compound & system & functional & remark & result \\
\hline
a-InGaZnO₄ (cooling rate 270 K/ps) & O atom (bonded to 1 In and 2 Ga; 3.39 Å from the defect) at interstitial H (charge -1; as a hydroxyl; nearest metals Zn at 2.1 Å, Ga at 2.3 Å, Ga at 2.5 Å, In at 2.9 Å and In at 3.2 Å) & DFT-r2SCAN & such values missed their lab check; a learned potential made the glass; metals trap two of the electrons, and in HSE06 such forms are almost never as stable as charge +1; includes a lasting rearrangement of the glass & electric quadrupole coupling constant C_Q of the O-17 nucleus 6.46 MHz; η (EFG) 0.36 \\
amorphous multicomponent oxide with In, Ga and Zn cations in a mole ratio of 1:3:6 & O atom (bonded to 1 Ga and 3 Zn; 2.46 Å from the defect) at an O vacancy (charge 0; the missing O was bonded to 1 Ga and 2 Zn; nearest metals Ga at 1.5 Å, Zn at 1.6 Å, Zn at 2.6 Å, Ga at 2.9 Å and Zn at 3.7 Å) & HSE06 on r2SCAN geometries & such values missed their lab check; a learned potential made the glass; includes a lasting rearrangement of the glass & electric quadrupole coupling constant C_Q of the O-17 nucleus 1.22 MHz \\